## Ag3AuS2 (R32)
HSE12s results
computed E$_{g}$ (direct): 2.557 eV
orientationally averaged effective hole mass (harmonic average): 0.816 mₑ